First-principles data

1. O9Sc4Sr3 in #146, (01-12) surface plane: DFT (r2SCAN) surface energy 1.09 J/m²
2. Ca2Ni3Si5 in #72, (010) surface plane, non-spin-polarized: DFT (r2SCAN) surface energy 1.30 J/m²
3. AgCsLa2S4 in #63: hybrid DFT (HSE06) theoretical least direct gap 2.38 eV
4. FeCo5Ga2 in P4/mmm: r2SCAN+rVV10 largest atomic moment 3.04 μB, magnetisation 1.38 T, size of the spin polarisation at Fermi level 5 %, lead of parallel spins over the best other order 96 meV per magnetic atom
5. Ni3ScSi2 in #12: DFT (r2SCAN) energy of formation -0.76 eV per atom
6. CaPtZn2 in Cmcm, spin-orbit: if heavy: Ziman's formula (on r2SCAN's electron-phonon coupling, with PBEsol's spin-orbit correction) rise of the phonon-limited resistivity with temperature at 300 K in r2SCAN, with any correction for spin-orbit coupling 0.345 % per K
7. GeHfMn in #62: DFT (r2SCAN) shear modulus 88 GPa, Young's modulus 216 GPa
8. KCaBiCl6 in P-31c, (10-13) surface: DFT (r2SCAN) surface energy 0.21 J/m²
9. BiLuO6Sr2 in #14: r2SCAN+rVV10 volume 14.4 Å³ per atom
10. CdOZr3 in #63: DFT (r2SCAN) resistivity at 300 K of a square wire 8 nm wide in r2SCAN, with any correction for spin-orbit coupling 33.4 μΩ cm, Drude lifetime of the electrons at 300 K in r2SCAN, with any correction for spin-orbit coupling 9.2 fs, phonon-limited resistivity at 77 K by Ziman's formula in r2SCAN, with any correction for spin-orbit coupling 7.90 μΩ cm, plasma energy in r2SCAN, with any correction for spin-orbit coupling 3.20 eV, rise of the phonon-limited resistivity with temperature at 300 K 0.370 % per K, ratio of the highest to the lowest resistivity by direction in r2SCAN, with any correction for spin-orbit coupling 4.60
11. LaNiSi2 in #63, (100) surface plane, non-spin-polarized: DFT (r2SCAN) surface energy 1.47 J/m²
12. HoTl in #221: DFT (r2SCAN) density 11.61 g/cm³, energy above competing phases 23 meV/atom, states at Fermi level 0.71 per eV per atom
13. GdSnTe in #129: DFT (r2SCAN) volume 28.9 Å³ per atom
14. K2CeCu2S4 in C2/m: DFT (r2SCAN) shear modulus 22 GPa, Young's modulus 57 GPa
15. F5Mn3O in #65: DFT (r2SCAN) shear modulus 34 GPa, Young's modulus 92 GPa
16. O12TaY6 in #148: DFT (r2SCAN) contrast of the reflectance between polarisations at 555 nm 0 points